Crystal & Space group & System & Method & Remark & Formation energy E_f [eV] \\
\hline
rhombohedral Na2ScAgF6 & R3 & neutral Ag_Na defect (site 1 of 2), 30-atom cell, from the pure elements & r²SCAN & - & 3.90 \\
trigonal Ti3Ta3C4Si2 & P-3m1 & neutral C_i defect, 48-atom cell, from the pure elements & SevenNet-l3i5 (machine-learned potential) & - & 0.83 \\
monoclinic Bi3PS3 & P2_1/m & neutral V_Bi defect (next to 3 P and 3 S), 28-atom cell, from the pure elements & r2SCAN+D4 & doubtful: it includes the strain energy of another functional's geometry & 3.37 \\
Nb4AlC2P & P-6m2 & neutral C-on-P antisite, 32-atom cell, from the pure elements & MACE-MPA-0 (machine-learned potential) & - & 2.26 \\
rhombohedral BaAu2In & R-3m & neutral V_Au defect, 32-atom cell, from the pure elements & HSE06 & doubtful: it includes the strain energy of another functional's geometry & 0.76 \\
ZrSn4S7Se3 & P3m1 & neutral Se-on-Sn antisite (site 1 of 4), 45-atom cell, from the pure elements & OFR2 & doubtful: it includes the strain energy of another functional's geometry & 2.32 \\
hexagonal CaPt4Al6 & P-6m2 & neutral Pt_Ca defect, 66-atom cell, from the pure elements & BEEF-vdW & doubtful: it includes the strain energy of another functional's geometry & 2.76 \\
SbP & P-1 & neutral P-on-Sb antisite, 36-atom cell, P-rich & LDA & doubtful: it includes the strain energy of another functional's geometry & 0.46 \\
rhombohedral cadmium monosulfide (CdS) & R3m & neutral O_i defect, 40-atom cell, S-rich & r²SCAN & - & 0.23 \\
cubic ScFeZn4 & F-43m & neutral V_Sc defect, 24-atom cell, from the pure elements & PET-OMat-S (machine-learned potential) & - & 2.86 \\
c-trizirconium tetranitride & - & neutral F_i defect, 28-atom cell, Zr-rich & LDA & doubtful: it includes the strain energy of another functional's geometry & -0.28 \\
hexagonal Ba2Mg2Sb2O & P6_3/mmc & neutral V_Mg defect, 42-atom cell, from the pure elements & GGA-PBEsol & - & 2.90 \\